Computed values

formula & symmetry & system & method & remark & result \\
\hline
IrAl & Pm-3m & K diffusion via vacancies, on Al's site, paired with a vacancy of Al & PBEsol on r2SCAN geometries & not checked against measurements; an upper bound; activation energies built on it missed their lab check & E$_{m}$ (3D) 2.23 eV; peak energy of the highest impurity–vacancy exchange step, measured from the most strongly bound impurity–vacancy pair 1.27 eV \\
Si adatom on Ni/Si-terminated δ-Ni2Si(001) & - & ideal cut, lowest-energy termination & r2SCAN meta-GGA & this method missed its lab check on pure metals' adatoms; its lowest form is Ni vacancy plus Si adatom plus Ni adatom; this ideal face wouldn't be stable in equilibrium & migration energy barrier in the [010] direction 0.65 eV; diffusion activation energy Q = E$_{f}$ + E$_{m}$ along [010], stoichiometric crystal at 300 °C 1.44 eV; migration energy barrier E$_{m}$ along [010] with respect to the path's lowest metastable configuration 0.57 eV; relative saddle energy (path ∥ [010], unreconstructed defect taken as zero) 0.57 eV; energy barrier to migration at right angles to [010] 0.82 eV; effective diffusion barrier across [010], formation energy plus migration barrier, stoichiometric crystal at 300 °C 1.62 eV \\
diffusion of the interstitial C in bulk CoSi2 & - & - & RPBE & the same calculation in r2SCAN missed its lab check; the defect's lowest form includes an antisite, and might come apart; some host atoms leave their sites in the lowest form & activation energy for migration 1.18 eV \\
Nb & Im-3m & La diffusion via vacancies, on Nb's site, paired with a vacancy of Nb & PBEsol on r2SCAN geometries & not checked against measurements & E$_{m}$ (3D) 1.45 eV; peak energy of the highest impurity–vacancy exchange step, measured from the most strongly bound impurity–vacancy pair 1.45 eV; solute–vacancy binding enthalpy at 0 K (positive when the pair is bound) 1.28 eV \\
ZrSi$_{2}$ & Cmcm & In diffusion via vacancies, on Si's site, paired with a vacancy of Si, axes c < a < b & r2SCAN meta-GGA & not checked against measurements; activation energies built on it missed their lab check & barrier to migration parallel to the (010) plane 1.15 eV; upper limit on the migration energy for diffusion in all three dimensions 2.46 eV; peak energy of the highest impurity–vacancy exchange step, measured from the most strongly bound impurity–vacancy pair 0.60 eV \\
Ta$_{4}$N$_{3}$ & I4/mmm & Ag interstitial migration, vacancy-ordered rock-salt structure & r2SCAN meta-GGA & not checked against measurements; the ideal crystal is unstable in this method & barrier to migration parallel to the (001) plane 4.19 eV; upper limit on the migration energy for diffusion in all three dimensions 4.66 eV; dissolution energy of Ag at the rate-limiting saddle point (reference: bulk silver) 11.20 eV \\
Au & Fm-3m & Fe diffusion via vacancies, on Au's site, paired with a vacancy of Au & PBEsol on r2SCAN geometries & not checked against measurements & E$_{m}$ (3D) 0.95 eV; peak energy of the highest impurity–vacancy exchange step, measured from the most strongly bound impurity–vacancy pair 0.95 eV; solute–vacancy binding enthalpy at 0 K (positive when the pair is bound) 0.01 eV \\
RhSi & Pnma & Co diffusion via vacancies, on Si's site, paired with a vacancy of Si, axes b < a < c & PBEsol on r2SCAN geometries & not checked against measurements; activation energies built on it missed their lab check & activation energy for migration in the [010] direction 0.55 eV; upper limit on the migration energy for diffusion in all three dimensions 1.79 eV; peak energy of the highest impurity–vacancy exchange step, measured from the most strongly bound impurity–vacancy pair 0.28 eV \\
Hf & P6$_{3}$/mmc & vanadium diffusion via vacancies, on Hf's site, paired with a vacancy of Hf & RPBE on r2SCAN geometries & not checked against measurements & barrier to migration parallel to the (001) plane 0.72 eV; upper limit on the migration energy for diffusion in all three dimensions 0.73 eV; peak energy of the highest impurity–vacancy exchange step, measured from the most strongly bound impurity–vacancy pair 0.72 eV; solute–vacancy binding enthalpy at 0 K (positive when the pair is bound) 0.05 eV \\
B1 ZrN & - & N-vacancy-assisted migration of N-site F, path: the lowest for long-range travel & DFT (PBEsol) & not checked against measurements & migration energy barrier 2.59 eV; migration volume (positive if pressure raises the barrier) 6.3 Å³; dE_m/dε for in-plane biaxial strain, (001) plane (ε > 0 in tension, min. over orientations) -227 meV/%; dE_m/dε for in-plane biaxial strain, (001) plane (ε > 0 in tension, max. over orientations) -114 meV/%; min. dE_m/dε over orientations (uniaxial stress ∥ [100], tensile ε > 0) -120 meV/%; maximum strain derivative of the migration barrier over orientations, uniaxial stress along [100] (tensile strain positive) -25 meV/% \\
NbC & Fm-3m & Rh interstitial migration & PBEsol on r2SCAN geometries & not checked against measurements; the ideal crystal is unstable in this method & E$_{m}$ (3D) 2.05 eV; dissolution energy of Rh at the rate-limiting saddle point (reference: bulk rhodium) 8.93 eV \\
ScAl & Pm-3m & Sb diffusion via vacancies, on Al's site, paired with a vacancy of Al & optB86b-vdW on r2SCAN geometries & not checked against measurements; the whole cell distorts, so it may depend on the cell's size; an upper bound; activation energies built on it missed their lab check & E$_{m}$ (3D) 2.45 eV; peak energy of the highest impurity–vacancy exchange step, measured from the most strongly bound impurity–vacancy pair 2.01 eV \\
V$_{2}$AlC & P6$_{3}$/mmc & Ir interstitial migration & RPBE on r2SCAN geometries & not checked against measurements & barrier to migration parallel to the (001) plane 0.15 eV; upper limit on the migration energy for diffusion in all three dimensions 5.76 eV; dissolution energy of Ir at the rate-limiting saddle point (reference: bulk iridium) 2.32 eV \\
fcc Ag & - & Ag-vacancy-assisted migration of Ag-site Mg, path: the lowest for long-range travel & RPBE & - & migration energy barrier 0.52 eV \\
NbB$_{2}$ & P6/mmm & Mg diffusion via vacancies, on Nb's site, paired with a vacancy of Nb & RPBE on r2SCAN geometries & not checked against measurements; activation energies built on it missed their lab check & barrier to migration parallel to the (001) plane 6.08 eV; upper limit on the migration energy for diffusion in all three dimensions 8.23 eV; peak energy of the highest impurity–vacancy exchange step, measured from the most strongly bound impurity–vacancy pair 2.71 eV \\
diffusion of the pair of substitutional P and a vacancy on Rh sites along the Σ3 (112)[1-10] symmetric tilt grain boundary in CsCl-type RhAl & - & - & RPBE & not checked against measurements; a path might leave an antisite behind & energy barrier to migration along [1-10] 2.84 eV; energy barrier to migration along [11-1] 3.14 eV; migration barrier along the easiest direction, referenced to bulk -0.25 eV; migration barrier in the easiest direction minus the bulk's, plus the segregation energy -1.79 eV \\